Simulation summary

Compound; Case; Theory; Remark; Incorporation energy with respect to bulk Tl [eV]; Solution energy relative to a free Tl atom [eV]
an extra Tl atom in fluorosilicate glass (SiOF) with 7% F; charge 0, mean over cells' lowest sites; r2SCAN+rVV10 on r2SCAN geometries; "not checked against measurements; the glass is a bond-switching model"; 1.71; -0.64